Zn2Ti3O8 (R-3m), (0001) surface plane, 14.1 Å thick
functional: LDA
valence band maximum below the vacuum level: 6.91 eV

wurtzite GaN (P63mc), (10-10) surface, 8.3 Å film
functional: r2SCAN
valence band maximum below the vacuum level: 5.93 eV
observed: GaN (P63mc): ionisation energy = 7.5 eV (p-type; sum of electron affinity and band gap)

GaAlO3 (R-3), (0001) surface, 13.3 Å film
functional: PBEsol
valence band maximum below the vacuum level: 6.65 eV

rock-salt scandium mononitride (Fm-3m), (001) surface plane, 6.7 Å thick
functional: PBE
valence band maximum below the vacuum level: 3.49 eV

BaCdSbF (P4/nmm), (100) surface plane, 7.0 Å thick
functional: PBE
valence band maximum below the vacuum level: 3.22 eV

AlN (aluminum nitride), thin (10-10)-oriented layer, ≈14-Å-thick layer
functional: PW91
valence band maximum below the vacuum level: 5.68 eV

WMoS3Se (Cm), two-dimensional (2D) nanosheet, thickness of 2 layers
functional: r2SCAN
remark: doubtful
valence band maximum below the vacuum level: 5.81 eV

diamond (carbon), (110) surface plane, H-terminated 13.8 Å slab
functional: r2SCAN
valence band maximum below the vacuum level: 3.00 eV